When Ge–Si bond oxidation in GeH2(SiH3)-SiH3 (SiGe cluster model) by aqueous H2O2 (4 additional explicit water molecules, 1 M etchant, stepwise oxidation) is calculated with r2SCAN-D4/SMD//B3LYP-D4 (remark: this method missed its lab check; the change with temperature is unreliable; ωB97M-V's barriers for Ge and SiGe are far above those from measured etch rates), the log10(k_Eyring/s⁻¹) per bond at 80 °C with 1 mol/L etchant is -1.9.

We ran ωB97M-V/C-PCM//B3LYP-D4 on the aqueous cleavage of the Ge-O bond of Ge(OH)3-OGe(OH)3 (a cluster model of GeO2) by H3PO4 (6 further explicit waters, etchant at 1 mol/L, associative path) (remark: this method missed its lab check; the change with temperature is unreliable; B3LYP-D4 and ωB97M-V disagree, so the saddle may be misplaced) and found that its log10(k_Eyring/s⁻¹) per bond at 80 °C with 1 mol/L etchant is 2.4 and its log10(k_Eyring/s⁻¹) per bond at 160 °C with 1 mol/L etchant is 1.8.

We ran PBE0-D3(BJ)/SMD//B3LYP-D4 on Ti–O bond cleavage in the titanium silicate cluster model TiF3–OSi(OH)3 by HF with H3O⁺ in aqueous solution (explicit solvation by 3 extra waters, 1 molar etchant in preassociated form, bond from metal to entering group formed first) (remark: this method missed its lab check; the change with temperature is unreliable; the metal has fewer neighbors than in many solids, so may react far more easily than its film; the metal may hold too few waters; ωB97M-V's barriers on metals are below measured ones; forms with a further bridge, which can be much lower, were left out) and found that its log10 of the per-bond transition state theory rate in s⁻¹ at 80 °C with 1 M preformed etchant complex is 8.6.

We ran PBE0-D3(BJ)/SMD//B3LYP-D4 on Si–H bond cleavage in SiH2(OH)-H by HF in aqueous solution (with 3 extra explicit water molecules and 1 M etchant, via an associative route) (remark: this method missed its lab check; the change with temperature is unreliable) and found that its log10(k_Eyring/s⁻¹) per bond at 80 °C with 1 mol/L etchant is 3.3.

We ran r2SCAN-D4/SMD//B3LYP-D4 on the cleavage of the Ge–O bond by HF in water for the Ge(OH)3-OGe(OH)3 cluster model of GeO2 (no further explicit waters, etchant at 1 mol/L, associative path) (remark: this method missed its lab check; the change with temperature is unreliable) and found that its log10(k_Eyring/s⁻¹) per bond at 80 °C with 1 mol/L etchant is 3.4.

When the aqueous cleavage of the Ge-O bond of Ge(OH)F2-OSiH3 (a cluster model of SiGe's oxide) by water (3 further explicit waters, in pure water, associative path) is calculated with LC-ωPBE-D3(BJ)/SMD//B3LYP-D4 (remark: this method missed its lab check; the change with temperature is unreliable), the per-bond log10 TST rate (rate in s⁻¹) in water alone at T = 80 °C is 8.8 and the per-bond log10 TST rate (rate in s⁻¹) in water alone at T = 160 °C is 7.9.

We ran PBE0-D3(BJ)/SMD//B3LYP-D4 on the oxidation of the Ge–Ge bond in the Ge model cluster GeH(GeH3)2-GeH3 by aqueous H2O2 (one-step oxidation, [etchant] = 1 M, 3 extra explicit H2O) (remark: this method missed its lab check; the change with temperature is unreliable; another saddle is lower in this method; ωB97M-V's barriers for Ge and SiGe are far above those from measured etch rates) and found that its log10(k_Eyring/s⁻¹) per bond at 80 °C with 1 mol/L etchant is -13.5.

When the aqueous cleavage of the Si-H bond of Si-H on the dimer of a nine-atom cage cut from Si(100) and capped with H (a cluster model of silicon) by F⁻ (with 3 extra explicit water molecules and 1 M etchant, via an associative route) is calculated with r2SCAN-D4/SMD//B3LYP-D4 (remark: this method missed its lab check; the change with temperature is unreliable), the log10(k_Eyring/s⁻¹) per bond at 80 °C with 1 mol/L etchant is -6.0.

We ran r2SCAN-D4/SMD//B3LYP-D4 on the cleavage of the Al–N bond by H3PO4 in water for the Al(OH)2(H2O)-NHAl(OH)2(H2O) cluster model of AlN (with 3 extra explicit water molecules and 1 M etchant, route where the new group first attaches to the metal) (remark: this method missed its lab check; the metal has fewer neighbors than in many solids, so may react far more easily than its film; the metal may hold too few waters; ωB97M-V's barriers on metals are below measured ones; forms with a further bridge, which can be much lower, were left out) and found that its log10(k_Eyring/s⁻¹) per bond at 25 °C with 1 mol/L etchant is 3.4.

When the aqueous cleavage of the Ti-N bond of Ti(OH)3-NHTi(OH)3 (a cluster model of the oxidised surface of a nitride of Ti) by oxalic acid (with 3 extra explicit water molecules and 1 M etchant, route where the new group first attaches to the metal) is calculated with r2SCAN-D4/SMD//B3LYP-D4 (remark: this method missed its lab check; the change with temperature is unreliable; the metal has fewer neighbors than in many solids, so may react far more easily than its film; the metal may hold too few waters; ωB97M-V's barriers on metals are below measured ones; forms with a further bridge, which can be much lower, were left out), the log10(k_Eyring/s⁻¹) per bond at 80 °C with 1 mol/L etchant is 7.9.

We ran r2SCAN-D4/SMD//B3LYP-D4 on the aqueous cleavage of the Si-O bond of Si(OH)2F-OSi(OH)3 (a cluster model of SiO2) by acid hydrolysis with H3O⁺ (6 further explicit waters, etchant at 1 mol/L, associative path) (remark: this method missed its lab check; the change with temperature is unreliable; probably too high, as the hydronium must stay beside the bond) and found that its log10(k_Eyring/s⁻¹) per bond at 80 °C with 1 mol/L etchant is 3.3 and its log10(k_Eyring/s⁻¹) per bond at 160 °C with 1 mol/L etchant is 2.9.

We ran ωB97M-V/C-PCM//B3LYP-D4 on the oxidation of the Si–Ge linkage in the SiGe model compound Si(GeH3)(OH)F–GeH3 with AcOOH in H2O (3 additional explicit water molecules, 1 M etchant, stepwise oxidation) (remark: this method missed its lab check; the change with temperature is unreliable; ωB97M-V's barriers for Ge and SiGe are far above those from measured etch rates) and found that its log10(k_Eyring/s⁻¹) per bond at 80 °C with 1 mol/L etchant is 0.8.

When the aqueous cleavage of the Si-N bond of SiF3-N(CH3)2 (a cluster model of SiCN) by H3PO4 (3 further explicit waters, etchant at 1 mol/L, associative path) is calculated with ωB97M-V/C-PCM//B3LYP-D4 (remark: this method missed its lab check; the change with temperature is unreliable; another path, with a much lower barrier, may be taken instead; rough, as its top isn't a saddle; ωB97M-V's Si-N barriers are far below those from measured etch rates), the log10(k_Eyring/s⁻¹) per bond at 80 °C with 1 mol/L etchant is 2.5 and the log10(k_Eyring/s⁻¹) per bond at 160 °C with 1 mol/L etchant is 4.7.

When OH⁻-mediated Hf–O bond cleavage in Hf(OH)3–OZr(OH)3 in water, a cluster model of doped or mixed HfO2 (3 extra explicit H2O, [etchant] = 1 M, hydrolysis pathway) is calculated with ωB97M-V/C-PCM//B3LYP-D4 (remark: this method missed its lab check; the change with temperature is unreliable; the metal has fewer neighbors than in many solids, so may react far more easily than its film; the metal may hold too few waters; ωB97M-V's barriers on metals are below measured ones; forms with a further bridge, which can be much lower, were left out), the log10(k_Eyring/s⁻¹) per bond at 80 °C with 1 mol/L etchant is 1.9.

We ran PBE0-D3(BJ)/SMD//B3LYP-D4 on the aqueous cleavage of the Si-C bond of Si(OH)F2-CH3 (a cluster model of a low-k organosilicate) by two HF (3 further explicit waters, etchant at 1 mol/L, its parts already together, associative path) (remark: this method missed its lab check; the change with temperature is unreliable; B3LYP-D4 and ωB97M-V disagree, so the saddle may be misplaced) and found that its log10 of the per-bond transition state theory rate in s⁻¹ at 80 °C with 1 M preformed etchant complex is -11.0.

We ran ωB97M-V/C-PCM//B3LYP-D4 on NH3-assisted hydrolysis of the Al–N bond in the AlN cluster model Al(OH)2(H2O)-NHAl(OH)2(H2O) in aqueous solution (3 extra explicit H2O, [etchant] = 1 M, hydrolysis pathway) (remark: this method missed its lab check; the change with temperature is unreliable; the metal has fewer neighbors than in many solids, so may react far more easily than its film; the metal may hold too few waters; ωB97M-V's barriers on metals are below measured ones; forms with a further bridge, which can be much lower, were left out) and found that its log10(k_Eyring/s⁻¹) per bond at 80 °C with 1 mol/L etchant is 7.4.